DFT results

Q: What does HSE06 give for B on Ge's site next to a vacancy of Ge in diamond-cubic Ge (space group Fd-3m) (at the measured lattice, charge 0, spin 1/2, about Cs symmetry, nucleus: Ge with 4 Ge at 2.44 to 2.47 Å, 4.11 Å from the atom with the most spin, mean of 2 alike) (remark: sensitive to the k-mesh; rough, as it's sensitive to the k-mesh; the isotropic part lacks core polarization)?
A: The ⁷³Ge isotropic HF parameter a is -15.1 MHz and the ⁷³Ge dipolar hyperfine constant T (A∥ = a_iso + 2T) is -2.06 MHz.

Q: What does r2SCAN+rVV10 give for initially bare NiSi(010), in the setting Pnma, whose b is the shortest axis, after adsorbing 3.5 Cl per nm² (1.13 nm² cell) (remark: from a provisional projection; the starting surface has a lower form)?
A: The mean Cl-Si ICOHP for added Cl bonded to 1 Si is -6.93 eV and the mean Cl-Si bond order (ICOBI) for added Cl bonded to 1 Si is 0.85.